Relaxed structures from a DFT study of the aqueous cleavage of the W-O bond of WO2(OH)-OWO2OH (a cluster model of WO3) by F⁻; 6 further explicit waters

They can include metastable forms and fragments. Learned potentials proposed many of the starting structures.

The products' complex (1 F, 14 H, 13 O and 2 W atoms, charge -1, singlet), relaxed in B3LYP-D4 in a continuum of water:
30
pbc="F F F"
O 0.134 -1.377 1.645
W 1.752 -1.617 0.948
O 1.636 -2.65 -0.48
O 2.769 -2.407 2.146
O 2.52 0.037 0.426
W -1.861 1.662 -1.073
O -2.025 2.216 0.573
O -2.885 2.631 -2.075
O -2.932 0.106 -0.996
F -0.219 2.669 -1.376
O -2.207 -1.99 0.466
O -0.506 0.28 -1.896
O -0.434 1.183 2.625
O 2.055 0.605 -2.215
O -0.723 -2.296 -1.868
O 1.935 2.177 1.785
H 2.329 1.511 -2.424
H -2.7 -0.673 -0.412
H -1.385 -1.786 0.986
H -2.817 -2.441 1.067
H 0.475 0.483 -2.044
H -0.644 -0.731 -1.908
H -1.042 1.548 1.947
H -0.276 0.256 2.338
H 2.34 0.452 -1.283
H 2.52 2.328 2.543
H -1.366 -2.424 -1.139
H 0.145 -2.51 -1.45
H 1.066 1.881 2.172
H 2.348 0.877 0.974

An intermediate (1 F, 14 H, 13 O and 2 W atoms, charge -1, singlet), relaxed in B3LYP-D4 in a continuum of water:
30
pbc="F F F"
O 1.147 2.963 1.099
W 0.098 1.556 1.274
O -1.317 1.992 2.234
O 0.998 0.272 2.114
O -0.477 0.968 -0.409
W -0.358 0.495 -2.27
O 0.188 2.009 -2.931
O -2.058 0.479 -2.621
O -0.418 -1.564 -1.351
F 0.18 -0.644 -3.736
O -0.264 -2.02 2.93
O 1.822 0.097 -1.736
O -1.913 -1.923 0.724
O 2.387 -1.402 0.413
O -3.426 0.32 1.329
O 2.585 2.689 -1.336
H 1.926 -0.848 1.085
H -0.601 -2.295 -1.962
H 0.393 -2.732 2.897
H 0.238 -1.199 2.708
H 2.26 0.962 -1.528
H 2.015 -0.508 -0.965
H -2.468 -1.127 0.909
H -1.333 -2.017 1.519
H 1.886 -2.232 0.391
H 2.159 2.859 -0.466
H -2.756 0.948 1.679
H -3.751 0.739 0.517
H 1.872 2.858 -1.979
H -1.012 -1.696 -0.532

An intermediate (1 F, 14 H, 13 O and 2 W atoms, charge -1, singlet), relaxed in B3LYP-D4 in a continuum of water:
30
pbc="F F F"
O -1.053 3.016 -1.488
W -1.274 1.084 -1.492
O -0.712 0.708 -3.113
O -3.008 1.074 -1.626
O -0.961 -0.659 -0.76
W -0.067 -2.352 -0.619
O -1.133 -3.329 -1.593
O -0.543 -2.749 1.023
O 1.46 -3.547 -0.868
F 1.534 -1.104 -0.002
O -1.508 1.537 0.76
O 0.954 1.308 -0.876
O 0.827 -1.522 -2.67
O 0.93 2.521 1.544
O 1.362 0.033 2.507
O -1.39 -0.577 2.457
H 0.321 -0.746 -3.014
H 0.42 -0.165 2.696
H -1.545 0.737 1.348
H -0.762 2.073 1.117
H 1.078 1.891 -0.088
H -1.205 -1.43 1.995
H 0.822 -2.185 -3.377
H -2.061 -0.769 3.129
H 1.367 3.268 1.979
H -0.156 3.38 -1.537
H 1.293 0.424 -0.588
H 1.198 1.694 2.027
H 2.297 -3.202 -0.52
H 1.515 -0.414 1.647

The products' complex (1 F, 14 H, 13 O and 2 W atoms, charge -1, singlet), relaxed in B3LYP-D4 in a continuum of water:
30
pbc="F F F"
O 0.445 -0.098 1.889
W 2.005 -0.424 1.108
O 1.726 -0.424 -0.648
O 2.578 -2.013 1.601
O 3.252 0.906 1.573
W -2.54 0.538 -0.876
O -2.509 2.094 -0.086
O -4.19 0.017 -0.727
O -1.742 -0.557 0.439
F -2.672 1.211 -2.703
O 0.432 -3.826 0.884
O -0.368 0.952 -1.539
O -0.297 2.609 1.64
O -2.071 -1.311 -2.137
O 0.176 -2.549 -1.583
O 2.29 3.312 1.118
H -1.213 -1.801 -1.917
H -0.911 -0.347 0.944
H 1.182 -3.283 1.208
H -0.304 -3.598 1.472
H -0.257 0.982 -2.502
H 0.404 0.428 -1.187
H -1.024 2.57 0.985
H -0.078 1.666 1.801
H -2.075 -1.177 -3.098
H 2.539 3.987 1.768
H 0.791 -1.814 -1.363
H 0.154 -3.071 -0.747
H 1.32 3.157 1.26
H 2.957 1.864 1.425

The reactants' complex (1 F, 14 H, 13 O and 2 W atoms, charge -1, singlet), relaxed in B3LYP-D4 in a continuum of water:
30
pbc="F F F"
O 1.964 1.797 -0.288
W 0.566 1.999 0.754
O -1.521 1.912 1.713
O 1.216 2.749 2.183
O 0.455 0.176 1.323
W 0.825 -1.703 1.284
O -0.621 -2.216 2.14
O 1.292 -3.374 0.401
O 2.088 -1.788 2.473
F 1.027 -1.58 -2.544
O -0.213 3.618 0.006
O -0.773 1.152 -0.931
O -2.719 -0.449 1.871
O -0.581 -1.557 -0.62
O 0.504 0.87 -3.265
O 2.222 -0.965 -0.369
H -3.293 -0.52 2.648
H 1.891 -1.233 -1.281
H -0.767 3.527 -0.784
H -2.165 2.53 1.334
H -0.306 1.163 -1.815
H 2.275 0.02 -0.4
H -2.016 -1.129 2.004
H -1.298 -2.209 -0.644
H -0.044 -1.649 -1.478
H -1.979 1.02 1.775
H -0.919 0.192 -0.763
H 0.76 -0.073 -3.062
H 0.794 -3.64 -0.387
H 1.339 1.361 -3.28

An intermediate (1 F, 14 H, 13 O and 2 W atoms, charge -1, singlet), relaxed in B3LYP-D4 in a continuum of water:
30
pbc="F F F"
O -0.95 3.405 1.201
W -0.37 2.25 0.019
O 0.591 3.082 -1.193
O -1.768 1.497 -0.787
O 0.721 0.904 0.866
W 0.596 -0.505 2.769
O 1.72 0.616 3.489
O 0.29 -1.648 4.036
O 1.771 -1.576 1.705
F -0.962 0.63 2.985
O -0.89 -0.347 -2.614
O -0.916 -1.431 1.415
O -3.217 -0.229 0.752
O -0.117 -2.358 -0.943
O 2.714 -0.069 -0.485
O 1.621 0.827 -2.769
H -0.586 -3.177 -1.162
H 2.202 -1.211 0.904
H -1.315 0.324 -2.023
H -1.499 -0.484 -3.355
H -0.601 -1.794 0.537
H -1.786 -0.975 1.243
H -2.796 0.469 0.192
H -3.639 0.253 1.479
H -0.431 -1.693 -1.605
H 1.376 1.697 -2.396
H 2.392 0.182 -1.397
H 3.562 0.385 -0.363
H 0.756 0.36 -2.832
H 1.533 0.615 0.332

An intermediate (1 F, 14 H, 13 O and 2 W atoms, charge -1, singlet), relaxed in B3LYP-D4 in a continuum of water:
30
pbc="F F F"
O 0.131 -2.292 0.515
W 1.236 -1.58 -0.961
O 0.084 -1.902 -2.246
O 2.394 -2.876 -1.081
O 0.152 0.234 -0.401
W -0.892 1.91 -1.26
O -0.728 2.825 0.22
O -1.603 3.039 -2.385
O -2.466 0.898 -0.894
F 0.95 2.188 -1.936
O -2.235 -1.026 1.011
O -0.814 0.468 -3.086
O 2.365 -0.246 -1.803
O -1.271 1.15 2.495
O 2.437 -0.875 0.91
O 1.126 -0.021 3.05
H -1.138 1.814 1.787
H -2.415 0.167 -0.223
H -1.414 -1.56 0.85
H -2.947 -1.659 1.188
H -0.211 0.758 -3.79
H -0.539 -0.46 -2.861
H 0.585 -2.61 1.31
H 1.98 0.652 -1.85
H -1.737 0.405 2.054
H 1.654 0.598 3.577
H 1.932 -0.519 1.701
H 3.087 -0.194 0.677
H 0.268 0.449 2.873
H 0.031 0.265 0.558
